We ran r2SCAN+rVV10 on glassy Ge13Se87 (remark: a learned potential made the glass; this method failed its lab check; its conductivities tend to be low) and found that its vibrational thermal conductivity at 100 K in the Allen–Feldman model is 0.116 W/m-K, its vibrational thermal conductivity at 150 K in the Allen–Feldman model is 0.122 W/m-K, its vibrational thermal conductivity at 200 K in the Allen–Feldman model is 0.124 W/m-K, its vibrational thermal conductivity at 250 K in the Allen–Feldman model is 0.126 W/m-K, its vibrational thermal conductivity at 400 K in the Allen–Feldman model is 0.127 W/m-K and its vibrational thermal conductivity at 500 K in the Allen–Feldman model is 0.127 W/m-K. We ran r2SCAN+rVV10 on glassy Ge15Te45Se40 (remark: a learned potential made the glass; this method failed its lab check; its conductivities tend to be low) and found that its vibrational thermal conductivity at 100 K in the Allen–Feldman model is 0.120 W/m-K, its vibrational thermal conductivity at 150 K in the Allen–Feldman model is 0.124 W/m-K, its vibrational thermal conductivity at 200 K in the Allen–Feldman model is 0.126 W/m-K, its vibrational thermal conductivity at 250 K in the Allen–Feldman model is 0.127 W/m-K, its vibrational thermal conductivity at 400 K in the Allen–Feldman model is 0.128 W/m-K and its vibrational thermal conductivity at 500 K in the Allen–Feldman model is 0.128 W/m-K. When glassy 31.8Bi2O3·23.3La2O3·29.5WO3·15.5TeO2 is calculated with r2SCAN+rVV10 (remark: a learned potential made the glass; this method failed its lab check; its conductivities tend to be low), the vibrational thermal conductivity at 100 K in the Allen–Feldman model is 0.272 W/m-K, the vibrational thermal conductivity at 150 K in the Allen–Feldman model is 0.343 W/m-K, the vibrational thermal conductivity at 200 K in the Allen–Feldman model is 0.392 W/m-K, the vibrational thermal conductivity at 250 K in the Allen–Feldman model is 0.427 W/m-K, the vibrational thermal conductivity at 400 K in the Allen–Feldman model is 0.481 W/m-K and the vibrational thermal conductivity at 500 K in the Allen–Feldman model is 0.497 W/m-K. When glassy Si38C53H9 (at.%, mass density 2.538 g cm⁻³) is calculated with r2SCAN+rVV10 (remark: a learned potential made the glass; this method failed its lab check; its conductivities tend to be low), the vibrational thermal conductivity at 100 K in the Allen–Feldman model is 0.488 W/m-K, the vibrational thermal conductivity at 150 K in the Allen–Feldman model is 0.765 W/m-K, the vibrational thermal conductivity at 200 K in the Allen–Feldman model is 0.961 W/m-K, the vibrational thermal conductivity at 250 K in the Allen–Feldman model is 1.10 W/m-K, the vibrational thermal conductivity at 400 K in the Allen–Feldman model is 1.30 W/m-K and the vibrational thermal conductivity at 500 K in the Allen–Feldman model is 1.37 W/m-K. We ran r2SCAN+rVV10 on glassy 40.8La2O3·59.2SrO (remark: a learned potential made the glass; this method failed its lab check; its conductivities tend to be low) and found that its vibrational thermal conductivity at 100 K in the Allen–Feldman model is 0.453 W/m-K, its vibrational thermal conductivity at 150 K in the Allen–Feldman model is 0.567 W/m-K, its vibrational thermal conductivity at 200 K in the Allen–Feldman model is 0.634 W/m-K, its vibrational thermal conductivity at 250 K in the Allen–Feldman model is 0.674 W/m-K, its vibrational thermal conductivity at 400 K in the Allen–Feldman model is 0.729 W/m-K and its vibrational thermal conductivity at 500 K in the Allen–Feldman model is 0.743 W/m-K. When amorphous Zr67Ti21Hf12 oxide is calculated with r2SCAN+rVV10 (remark: a learned potential made the glass; this method failed its lab check; its conductivities tend to be low), the vibrational thermal conductivity at 600 K in the Allen–Feldman model is 1.21 W/m-K. When glassy 41.5Ta2O5·21.1Al2O3·37.4GeO2 is calculated with r2SCAN+rVV10 (remark: a learned potential made the glass; this method failed its lab check; its conductivities tend to be low), the vibrational thermal conductivity at 100 K in the Allen–Feldman model is 0.348 W/m-K, the vibrational thermal conductivity at 150 K in the Allen–Feldman model is 0.468 W/m-K, the vibrational thermal conductivity at 200 K in the Allen–Feldman model is 0.554 W/m-K, the vibrational thermal conductivity at 250 K in the Allen–Feldman model is 0.618 W/m-K, the vibrational thermal conductivity at 400 K in the Allen–Feldman model is 0.732 W/m-K and the vibrational thermal conductivity at 500 K in the Allen–Feldman model is 0.772 W/m-K. We ran r2SCAN+rVV10 on glassy Si0.66Ca0.34O0.526N0.756 (remark: a learned potential made the glass; this method failed its lab check; its conductivities tend to be low) and found that its vibrational thermal conductivity at 600 K in the Allen–Feldman model is 1.16 W/m-K. We ran r2SCAN+rVV10 on glassy Si18Te15Se39S28 (remark: a learned potential made the glass; this method failed its lab check; its conductivities tend to be low) and found that its vibrational thermal conductivity at 600 K in the Allen–Feldman model is 0.138 W/m-K. We ran r2SCAN+rVV10 on glassy 43.4ZnO·36.1SnO2·17.5Ga2O3·3In2O3 (remark: a learned potential made the glass; this method failed its lab check; its conductivities tend to be low) and found that its vibrational thermal conductivity at 600 K in the Allen–Feldman model is 0.928 W/m-K. When glassy 50Ta2O5·25La2O3·25Nb2O5 is calculated with r2SCAN+rVV10 (remark: a learned potential made the glass; this method failed its lab check; its conductivities tend to be low), the vibrational thermal conductivity at 100 K in the Allen–Feldman model is 0.356 W/m-K, the vibrational thermal conductivity at 150 K in the Allen–Feldman model is 0.472 W/m-K, the vibrational thermal conductivity at 200 K in the Allen–Feldman model is 0.556 W/m-K, the vibrational thermal conductivity at 250 K in the Allen–Feldman model is 0.617 W/m-K, the vibrational thermal conductivity at 400 K in the Allen–Feldman model is 0.720 W/m-K and the vibrational thermal conductivity at 500 K in the Allen–Feldman model is 0.754 W/m-K. When glassy (HfO2)0.77(TiO2)0.13(SiO2)0.1 is calculated with r2SCAN+rVV10 (remark: a learned potential made the glass; this method failed its lab check; its conductivities tend to be low), the vibrational thermal conductivity at 600 K in the Allen–Feldman model is 0.942 W/m-K.